First-principles data

At the PBEsol level, CaSrNF (R3m, rhombohedral) shows a formation energy per atom of -1.94 eV per atom.
In experiments on unstrained HfS2 (P-3m1), a = 3.623 Å. In experiments on unstrained HfS2 (hexagonal, P-3m1), the density is 6.03 g/cm³ (theoretical density). According to r²SCAN+D3(BJ), 1T-HfS2 (P-3m1) (+1.5% biaxial strain in the (0001) plane) has an a of 3.674 Å, a unit cell dimension c of 5.825 Å, a volumetric mass density of 5.916 g cm⁻³, an average nearest-neighbor distance of 2.546 Å, a minimum first-shell distance around Hf of 2.546 Å and a d_max from Hf to its first coordination shell of 2.546 Å.
At the r²SCAN+rVV10 level, GaNbO4 (C2/m, monoclinic) (biaxially strained by +4.5% in the (010) plane) shows a calculated band gap of 4.16 eV.
According to r²SCAN, Na2SiS3 (Cmc21, orthorhombic) has a total (electronic + ionic) dielectric constant of 6.3.
At the r²SCAN level, TiNiRu5 (P4/mmm) shows a formation energy per atom of 0.22 eV per atom.
According to CAM-B3LYP+SOC, Al4PAsSb2 (R3m, rhombohedral) (+1.2% [1-100]/[11-20] shear strain) has a calculated direct gap Eg,dir of 3.605 eV, an energy relative to the unstrained structure of 0.537 meV atom⁻¹ and a shear stress τ of 0.565 GPa.
At the HSE06+D3 level, orthorhombic Sb2Se3 (Pnma, orthorhombic) (biaxially strained by -2% in the (100) plane) shows a lowest zone-centre optic mode frequency (negative when imaginary) of 14.56 cm-1.
At the SevenNet-0 (machine-learned potential) level, Pd5In2Cu (I4/mmm, tetragonal) shows a lowest zone-centre optic mode frequency (negative when imaginary) of 42.66 cm-1.
At the r²SCAN level, MgHgCd2Te4 (Cm) shows a hole eff. mass (directional harmonic avg.) of 0.228 mₑ and a Γ-point frequency of the computational cell's topmost phonon branch of 248.9 cm-1.
According to PET-OMAD-S (machine-learned potential), CoGa (R-3m, rhombohedral) has a K0 of 181 GPa.
At the PBEsol level, CsPbBiI6 (P312) shows a formation energy per atom of -0.95 eV per atom.
At the PET-OMAD-S (machine-learned potential) level, ZrAuIn (P63/mmc, hexagonal) shows a Voigt–Reuss–Hill shear modulus of 28.37 GPa, an isotropic Young's modulus in the Voigt–Reuss–Hill (VRH) scheme of 78.76 GPa, a ΔE relative to F-43m of 29.83 meV atom⁻¹, a νH of 0.388, an isotropic aggregate VP of 3.717 km s⁻¹ and a transverse sound velocity vt of the polycrystalline aggregate of 1.590 km s⁻¹.
At the GFN1-xTB (tight binding) level, Ga3AlPAs3 (Pmm2, orthorhombic) (+3% (001) biaxial strain, out-of-plane dimension fixed) shows an energy relative to the unstrained structure of 16.11 meV atom⁻¹ and an avg. in-plane stress (+ = tension) of 3.505 GPa.
At the r²SCAN level, AgCuS (P63/mmc, hexagonal) shows a formation energy per atom of -0.13 eV per atom.
At the PET-OMAD-S (machine-learned potential) level, Ir3Ge (I4/mcm, tetragonal) shows a K0 of 291 GPa.
According to PET-OMAD-S (machine-learned potential), Pt6SiGe3 (C2/m, monoclinic) (uniaxially strained by +1.6% along [100]) (remark: without LO-TO splitting) has a highest phonon wavenumber at q = 0 (without LO–TO splitting) of 291 cm-1.